Within r²SCAN+rVV10, rock-salt Zn0.67Mg0.33O doped with 8.33 at.% Ca (cation basis) (zero external stress, random alloy modelled by one Zn28Mg16Ca4O48 SQS) is found to have an effective coordination number of O of 5.9 and a mean bond length of O of 2.134 Å.
Within r²SCAN+rVV10, Pca2₁ Hf0.5Zr0.5O2 with 6.25% Gd on cation sites, compensated by vacancies on 1.56% of O sites (in-plane lattice fixed to the polar phase's (001) plane at +2% biaxial strain, most stable orientation of this phase, one Hf15Zr15Gd2O63 special quasirandom structure) is found to have an effective coordination number of O of 3.3 and a mean bond length of O of 2.148 Å.
Within r²SCAN+rVV10, zinc blende Zn0.67Mg0.33O with In on 12.5% of the cation sites and compensating vacancies on 6.25% of the cation sites (stress-free, one quasi-random Zn23Mg16In6O48 cell) is found to have an effective coordination number of O of 3.7 and a mean bond length of O of 1.979 Å.
Within r²SCAN+rVV10, tetragonal P42/nmc Hf0.5Zr0.5O2 with Pr substituting 12.5% of the cation sites and charge-compensating vacancies on 3.12% of the O sites (zero external stress, random alloy modelled by one Hf14Zr14Pr4O62 SQS) (remark: the tetragonal cell is distorted, and is tetragonal only on average) is found to have an effective coordination number of O of 3.4 and a mean bond length of O of 2.169 Å.